* low-density amorphous InGaZnO4 (4.75 g/cm³), O atom (neighbours Zn at 1.90 Å (which has 4 O), In at 2.07 Å (5 O), In at 2.08 Å (4 O); 2.48 Å from the defect) at an O vacancy holding two H (charge +1; as two H on metals; the missing O was bonded to 2 In and 1 Ga; nearest metals Ga at 1.7 Å, In at 2.0 Å, In at 2.4 Å, Ga at 3.3 Å and Zn at 3.9 Å): HSE06 on r²SCAN geometries (remark: a learned potential made the glass; the structure isn't a minimum in HSE06; this form is never the stable one in HSE06) net s spin on the atom (in its PAW sphere) 0.004 electrons, net p spin on the atom (in its PAW sphere) 0.040 electrons
* amorphous Ga2O3, Ga atom (neighbours O at 1.81, 1.87, 1.90, 1.97 and 2.21 Å; nearest metal Ga at 2.81 Å; 4.44 Å from the defect) at an O vacancy (charge +1; the missing O was bonded to 3 Ga; nearest metals Ga at 1.7 Å, Ga at 2.3 Å, Ga at 3.1 Å, Ga at 3.3 Å and Ga at 3.6 Å): r²SCAN (remark: a learned potential made the glass; this form is never the stable one in HSE06) net s spin on the atom (in its PAW sphere) 0.003 electrons, net p spin on the atom (in its PAW sphere) -0.001 electrons, net d spin on the atom (in its PAW sphere) 0.002 electrons
* In-Ga-Zn oxide (amorphous, 2:3:1 metal atomic ratio), In atom (neighbours O at 2.07, 2.09, 2.09, 2.16 and 2.32 Å; nearest metal Ga at 3.11 Å; 2.13 Å from the defect) at an O vacancy (charge +1; the missing O was bonded to 1 In and 2 Ga; nearest metals Ga at 1.7 Å, In at 2.1 Å, Ga at 2.6 Å, Ga at 2.6 Å and Ga at 3.4 Å): LAK on r²SCAN geometries (remark: a learned potential made the glass; this form is never the stable one in HSE06) net s spin on the atom (in its PAW sphere) 0.009 electrons, net p spin on the atom (in its PAW sphere) 0.014 electrons, net d spin on the atom (in its PAW sphere) 0.009 electrons
* In-Ga-Zn oxide (amorphous, 1:3:2 metal atomic ratio), H atom (neighbours Zn at 1.62 Å (which has 3 O), In at 2.17 Å (4 O); nearest O at 2.25 and 2.39 Å) at interstitial H (charge 0; as H on metal; nearest metals Zn at 1.6 Å, In at 2.2 Å, Ga at 2.5 Å, Ga at 3.1 Å and Ga at 3.2 Å): LAK on r²SCAN geometries (remark: a learned potential made the glass; the structure isn't a minimum in HSE06; this form is never the stable one in HSE06) net s spin on the atom (in its PAW sphere) 0.061 electrons
* In-Ga-Zn oxide (amorphous, 4:1:1 metal atomic ratio), In atom (neighbours O at 2.03, 2.10, 2.14, 2.24 and 2.35 Å; nearest metal In at 2.83 Å; 2.26 Å from the defect) at an O vacancy (charge +1; the missing O was bonded to 3 In; nearest metals In at 1.8 Å, In at 2.3 Å, In at 2.7 Å, In at 3.8 Å and In at 3.9 Å): r²SCAN (remark: a learned potential made the glass; it may ionize in a larger cell; this form is never the stable one in HSE06) net s spin on the atom (in its PAW sphere) 0.040 electrons, net p spin on the atom (in its PAW sphere) 0.026 electrons, net d spin on the atom (in its PAW sphere) 0.007 electrons
* amorphous ternary oxide containing indium and gallium in a mole ratio of 2 to 1, O atom (neighbours Ga at 1.86 Å (which has 3 O), In at 2.09 Å (6 O), In at 2.29 Å (5 O), In at 2.37 Å (6 O); 2.78 Å from the defect) at an O vacancy (charge +1; the missing O was bonded to 1 In and 2 Ga; nearest metals Ga at 1.8 Å, Ga at 2.1 Å, In at 2.3 Å, In at 3.1 Å and In at 3.5 Å): r²SCAN (remark: a learned potential made the glass; it may ionize in a larger cell; this form is never the stable one in HSE06) net s spin on the atom (in its PAW sphere) 0.005 electrons, net p spin on the atom (in its PAW sphere) 0.055 electrons
* amorphous In-Ga oxide (In:Ga = 1:2), In atom (neighbours O at 2.09, 2.14, 2.18, 2.28 and 2.42 Å; nearest metal In at 3.13 Å; 2.01 Å from the defect) at an O vacancy (charge +1; the missing O was bonded to 2 In and 1 Ga; nearest metals Ga at 1.7 Å, In at 2.0 Å, In at 2.3 Å, Ga at 3.4 Å and Ga at 3.4 Å): HSE06 on r²SCAN geometries (remark: a learned potential made the glass; this form is never the stable one in HSE06) net s spin on the atom (in its PAW sphere) 0.049 electrons, net p spin on the atom (in its PAW sphere) 0.029 electrons, net d spin on the atom (in its PAW sphere) 0.009 electrons
* In-Ga-Zn oxide (amorphous, 1:1:2 metal atomic ratio), In atom (neighbours O at 2.11, 2.12, 2.13, 2.21 and 2.32 Å; nearest metal Zn at 3.10 Å; 2.49 Å from the defect) at an O vacancy (charge +1; the missing O was bonded to 2 In and 2 Zn; nearest metals Zn at 1.8 Å, In at 2.2 Å, In at 2.5 Å, Zn at 2.6 Å and Ga at 3.3 Å): r²SCAN (remark: a learned potential made the glass; this form is never the stable one in HSE06) net s spin on the atom (in its PAW sphere) 0.013 electrons, net p spin on the atom (in its PAW sphere) 0.008 electrons, net d spin on the atom (in its PAW sphere) 0.005 electrons
* amorphous Ga-Zn oxide (Ga:Zn = 5:1), Ga atom (neighbours O at 1.86, 1.89, 1.93, 1.98 and 2.14 Å; nearest metal Ga at 2.73 Å; 2.39 Å from the defect) at an O vacancy holding two H (charge +1; as two H on metals; the missing O was bonded to 2 Ga and 2 Zn; nearest metals Ga at 2.0 Å, Zn at 2.0 Å, Zn at 2.3 Å, Ga at 2.4 Å and Ga at 3.3 Å): HSE06 on r²SCAN geometries (remark: a learned potential made the glass; this form is never the stable one in HSE06) net s spin on the atom (in its PAW sphere) -0.004 electrons, net p spin on the atom (in its PAW sphere) -0.005 electrons, net d spin on the atom (in its PAW sphere) 0.000 electrons